First-principles data

Formula, Symmetry, System, Method, Remark, Result, measured
rutile magnesium fluoride, -, -1.2% (001) biaxial strain, GW (G₀W₀@PBE), -, calculated band gap 11.49 eV, unstrained MgF2 (P42/mnm): optical gap = 11.8 eV (single crystal)
monoclinic Ga2SbBr, "Cm, monoclinic", -, PET-OMAD-S+D3(BJ) (machine-learned potential), -, energy of formation -0.21 eV/atom, -
orthorhombic ordered In0.2Ga0.8P, "Imm2, orthorhombic", -, GFN1-xTB (tight binding), -, volume 23.0 Å³/atom, -
HfGeO4, I41/a, -, HSE06@PBE, -, calculated band gap 5.99 eV, -
trigonal cesium thallium iodide CsTlI2, "P-3m1, trigonal", -, PET-MAD-S 1.6 (machine-learned potential), without LO-TO splitting, top optical phonon 70 cm-1, -
monoclinic ordered Al1.5Ga0.5O3, "Cm, monoclinic", +3% (010) biaxial strain, r²SCAN, -, "energy relative to the unstrained cell 22.89 meV/atom; mean in-plane stress, positive in tension 12.12 GPa", -
rhombohedral ordered Al0.5In0.5GaS3, "R3, rhombohedral", -, GGA-PBEsol, -, mean electron mass 0.11 m_e, -
rhombohedral copper indium iodide CuInI4, "R-3m, rhombohedral", +3% (0001) biaxial strain, PBE+D3(BJ), -, strain normal to the (0001) plane -2.889 %, -
rhombohedral ordered AlP0.5As0.5, "R3m, rhombohedral", -1% [1-100] uniaxial strain, r2SCAN+D3(BJ), -, volume 21.3 Å³/atom, -
orthorhombic GeZr2O6, "C222, orthorhombic", with the lattice vectors of GeTi2O6, GGA-PBE, doubtful, hole mass (harmonic mean over directions) 3.529 m_e, -
trigonal NbW2 intermetallic, "P-3m1, trigonal", -, GGA-PBEsol, -, density 15.76 g/cm³; mean distance to the nearest neighbour 2.756 Å; lattice constant a 4.509 Å; lattice constant c 2.757 Å; mean distance from the Nb site to its 8 nearest neighbours 2.762 Å, -
tetragonal silver cobalt oxide Ag3CoO3, "P42/mnm, tetragonal", -, r²SCAN, -, largest spin moment on one atom 1.790 μB, -
rhombohedral thallium indium phosphide TlInP2, "R3m, rhombohedral", -, MACE-MPA-0+D3(BJ) (machine-learned potential), without LO-TO splitting, top optical phonon 321 cm-1, -
rhombohedral InBSb2, "R3m, rhombohedral", -, LAK, doubtful: it includes the strain energy of another functional's geometry, energy of formation 0.38 eV/atom, -
magnesia, -, at 20 GPa, GGA-PBE, -, calculated band gap 5.60 eV, "MgO (NaCl type, Fm-3m) at ambient pressure: band gap = 8.0 eV"
CdZnSSe, P3m1, "+2.4% biaxial strain in the (0001) plane, other dimensions held", SevenNet-0 (machine-learned potential), -, "energy relative to the unstrained cell 10.05 meV/atom; mean in-plane stress, positive in tension 2.553 GPa", -
Ti2NbC2N, I4mm, -, PET-OMAD-S (machine-learned potential), -, volume 10.1 Å³/atom, -
YTaO4, P-4m2, at 10 GPa, GW (G₀W₀@PBE), -, calculated band gap 3.63 eV, "YTaO4 (phase not stated): optical gap = 5.1 eV (undoped, absorption and luminescence spectra)"
Ta2O5, Pmm2, +1% uniaxial strain along [001], PET-OMat-S (machine-learned potential), -, "energy relative to the unstrained cell 1.079 meV/atom; uniaxial stress, positive in tension 2.715 GPa", -
tetragonal niobium dioxide, "I41/amd, tetragonal", "biaxially strained by -1.5% in the (001) plane, cell otherwise fixed", GGA-PBE, -, calculated band gap 0.00 eV, unstrained NbO2 (I41/a): band gap = 0.88 eV
NaCr4O8, P1, -, PBE+U, -, lattice constant a 2.991 Å; lattice constant b 7.089 Å; lattice constant c 7.239 Å, -
orthorhombic titanium monosilicide, "Cmmm, orthorhombic", -, RPBE, -, lowest optical phonon at the zone centre (negative if imaginary) 127.0 cm⁻¹, -
LaGdO2S, P3m1, -1.5% uniaxial strain along [11-20], GGA-PBE, -, lattice constant a 3.972 Å; lattice constant c 6.845 Å; density 6.461 g/cm³; mean distance to the nearest neighbour 2.461 Å; shortest distance from La to its first shell of neighbours 2.378 Å; longest distance from La to its first shell of neighbours 2.437 Å, -
proustite silver thioarsenite, -, +1.5% [0001] uniaxial strain, SevenNet-l3i5 (machine-learned potential), doubtful: it relaxed to a cell whose proportions differ from the given one's by over 8%, "energy relative to the unstrained cell 0.075 meV/atom; uniaxial stress, positive in tension 0.077 GPa", -